First-principles data

At the r2SCAN+rVV10 level, AuCsBr4 (space group C2/c) shows a formation energy of -0.88 eV/atom.
According to DFT (r2SCAN), Ir12RuMn3 (space group P4/mmm) has a per-atom electron population of the occupied Mn(3d) states of 5.6, a manganese 3d band centre (filled states only, Fermi level at zero) of -2.87 eV, a per-atom electron population of the occupied Ru(4d) states of 7.2, a ruthenium 4d band centre (filled states only, Fermi level at zero) of -3.52 eV, a per-atom electron population of the occupied Ir(5d) states of 7.9 and an iridium 5d band centre (filled states only, Fermi level at zero) of -3.62 eV.
At the r2SCAN+rVV10 level, In3Y2LaTe6 (space group C2/m) shows a volume per atom of 34.3 A^3/atom.
At the r2SCAN+rVV10 level, BaInBi3 (space group Pmn21) shows a R at λ = 450 nm of 52 %, a R at λ = 550 nm of 50 %, a R at λ = 633 nm of 52 % and a R at λ = 650 nm of 53 %.
According to DFT (r2SCAN), Ir2Nb2Y (space group I4/mmm) has a g(E_F) of 0.64 per eV per atom.
According to DFT (r2SCAN), Al4AuCuSr2 (space group Amm2) has an imaginary dielectric function ε_2 (interband only) at 3 eV of 12 and an imaginary dielectric function ε_2 (interband only) at 5 eV of 4.5.
According to DFT (r2SCAN), Co2Sr3O7 (space group I4/mmm) has a mean Co spin moment together with the spin it induces in its surroundings of 2.35 μ_B.
At the r2SCAN+rVV10 level, CdTlK2Cl5 (space group Immm) shows an electron effective mass of 1.60 mₑ.
At the DFT (r2SCAN) level, ZnRuP (space group Pnma) shows a lightness (L*) of 74, an a* of -3, a b* of 0.00 and a CIELAB chroma of 3.
According to DFT (r2SCAN), Ba3Rh2Sn4 (space group C2/m) (remark: metallic, and in good metals electrons carry most of the heat) has a bulk modulus divided by modulus of rigidity of 2.20, a longitudinal wave speed c_L of 3.25 km s⁻¹, a transverse sound velocity of 1.73 km s⁻¹, a Debye-averaged speed of sound of 1.93 km s⁻¹, a Debye temperature θ_D of 185 K and a minimum lattice thermal conductivity of 0.39 W m-1 K-1.
According to hybrid DFT (HSE06), USe2Br2 (space group P-1) has a theoretical bandgap energy of 2.27 eV.
According to r2SCAN+rVV10, Cu2SrSb2O4Se2 (space group I4/mmm) has a strontium electric field gradient (V_zz) of -11.8 ×10²¹ V/m², an electric field gradient asymmetry η at the strontium nucleus of 0.00, a magnitude of C_Q(Sr) of 87.2 MHz, a maximum strontium nuclear quadrupole resonance (NQR) frequency of 14.5 MHz, a copper electric field gradient (V_zz) of 3.05 ×10²¹ V/m² and an electric field gradient asymmetry η at the copper nucleus of 0.00.
At the r2SCAN+rVV10 level, C6H9N3O5 (space group P-1) shows a d_NN(H–O) of 0.98 angstrom, a d_NN(H–N) of 1.02 angstrom, a d_NN(C–H) of 1.08 angstrom, a d_NN(C–O) of 1.23 angstrom and a d_NN(C–N) of 1.32 angstrom.
At the r2SCAN+U+rVV10 level, VRbBr5 (space group Imm2) shows a magnetic moment per atom of 0.14 μB/atom.
At the r2SCAN+rVV10 level, Tb2SmRb3S6 (space group C2/m) shows a volume per atom of 27.5 A^3/atom.
At the DFT (r2SCAN) level, Ga4V5 (space group I4/mmm) shows a formation energy of -0.19 eV/atom.